GGA-PBEsol run on RbIn2TlSe4 (space group P-6m2), +2% biaxial strain in the (10-10) plane finished: energy relative to the unstrained structure = 4.653 meV atom⁻¹, mean biaxial stress (tension positive) = 1.342 GPa